First-principles data

formula & symmetry & theory & result & measured \\
\hline
HoAlO3 & Pnma & r2SCAN & density 7.92 g/cm³; energy above competing phases -6 meV/atom & - \\
Li3Ba3Ag2 & Cmcm & r²SCAN+rVV10 & density 4.10 g/cm³; energy above competing phases 17 meV/atom; cohesive energy 2.34 eV/atom; states at Fermi level 0.66 per eV per atom & - \\
merenskyite (PdTe$_{2}$) & - & r2SCAN & density 7.99 g/cm³; energy above competing phases -54 meV/atom; cohesive energy 3.21 eV/atom; states at Fermi level 0.47 per eV per atom & density = 8.29 g/cm³ (CdI2 type, polycrystal) \\
Hf2Pd3P3 & Pnma & r2SCAN & density 9.85 g/cm³; energy above competing phases 87 meV/atom; cohesive energy 5.28 eV/atom; states at Fermi level 0.32 per eV per atom & - \\
Ba1 Cu2 Sb2 & No. 129 & r2SCAN & density 7.14 g/cm³; energy above competing phases -9 meV/atom; cohesive energy 3.53 eV/atom; states at Fermi level 0.32 per eV per atom & - \\
K1 O3 V1 & No. 57 & r2SCAN & density 2.93 g/cm³; energy above competing phases -19 meV/atom; cohesive energy 5.35 eV/atom & density = 2.848 g/cm³ (orthorhombic, calculated from measured cell, X-ray density) \\
CaCo2Ge2 & I4/mmm & r2SCAN & density 6.13 g/cm³; energy above competing phases -53 meV/atom; cohesive energy 4.25 eV/atom; states at Fermi level 0.29 per eV per atom & - \\
Mo1 Se1 Te1 & No. 164 & r²SCAN+rVV10 & density 7.25 g/cm³; energy above competing phases 29 meV/atom; cohesive energy 4.24 eV/atom & - \\